* (1 0 0)-oriented intermetallic BaPtGa surface (space group No. 129), 4.6 Å slab: DFT-r2SCAN specific surface energy 0.53 J/m2